DFT results

[r2SCAN+rVV10] Sc6Bi5Sb (space group C2/m): reflectivity (450 nm) = 47 %, reflectivity (550 nm) = 46 %, reflectivity (633 nm) = 47 %, reflectivity (650 nm) = 47 %
[r2SCAN] CaNiIrP2 (space group I-4m2): reflectivity (450 nm) = 40 %, reflectivity (550 nm) = 49 %, reflectivity (633 nm) = 48 %, reflectivity (650 nm) = 48 %
[r2SCAN] AlZn3Y2 (space group Fmmm, #69): reflectivity (450 nm) = 30 %, reflectivity (550 nm) = 50 %, reflectivity (633 nm) = 58 %, reflectivity (650 nm) = 59 %
[r2SCAN] Zn4Cu5Ni (space group P4/mmm, #123): reflectivity (450 nm) = 51 %, reflectivity (550 nm) = 81 %, reflectivity (633 nm) = 83 %, reflectivity (650 nm) = 83 %
[r2SCAN] Th5AsS4 (space group Immm, #71): reflectivity (450 nm) = 24 %, reflectivity (550 nm) = 65 %, reflectivity (633 nm) = 75 %, reflectivity (650 nm) = 76 %
[r2SCAN] GaAu4Cu2Sb (space group R-3m, #166): reflectivity (450 nm) = 62 %, reflectivity (550 nm) = 70 %, reflectivity (633 nm) = 72 %, reflectivity (650 nm) = 73 %
[r2SCAN] GaPtRh2Sc4 (space group R-3m, #166): reflectivity (450 nm) = 30 %, reflectivity (550 nm) = 33 %, reflectivity (633 nm) = 50 %, reflectivity (650 nm) = 53 %
[r2SCAN] Co3P2 (space group P-4m2, #115): reflectivity (450 nm) = 49 %, reflectivity (550 nm) = 55 %, reflectivity (633 nm) = 55 %, reflectivity (650 nm) = 55 %
[r2SCAN] Fe5Al2 (space group R-3m): reflectivity (450 nm) = 48 %, reflectivity (550 nm) = 52 %, reflectivity (633 nm) = 56 %, reflectivity (650 nm) = 56 %
[r2SCAN] AgPd2Si4 (space group R-3m, #166): reflectivity (450 nm) = 49 %, reflectivity (550 nm) = 54 %, reflectivity (633 nm) = 59 %, reflectivity (650 nm) = 60 %
[r2SCAN] Sr2Pd4PtGe3 (space group P-4m2): reflectivity (450 nm) = 48 %, reflectivity (550 nm) = 60 %, reflectivity (633 nm) = 59 %, reflectivity (650 nm) = 60 %
[r2SCAN] Ca6RhGa2 (space group P-62m): reflectivity (450 nm) = 52 %, reflectivity (550 nm) = 64 %, reflectivity (633 nm) = 65 %, reflectivity (650 nm) = 65 %
[r2SCAN] Re2P (space group Pnma, #62): reflectivity (450 nm) = 50 %, reflectivity (550 nm) = 53 %, reflectivity (633 nm) = 52 %, reflectivity (650 nm) = 52 %
[r2SCAN] Ga4Rh5Mn (space group P4/mmm, #123): reflectivity (450 nm) = 47 %, reflectivity (550 nm) = 50 %, reflectivity (633 nm) = 50 %, reflectivity (650 nm) = 50 %
[r2SCAN+rVV10] GeP (space group P-3m1, #164): reflectivity (450 nm) = 37 %, reflectivity (550 nm) = 37 %, reflectivity (633 nm) = 38 %, reflectivity (650 nm) = 38 %
[r2SCAN] Cu2SrGeSi (space group I4mm, #107): reflectivity (450 nm) = 40 %, reflectivity (550 nm) = 39 %, reflectivity (633 nm) = 35 %, reflectivity (650 nm) = 37 %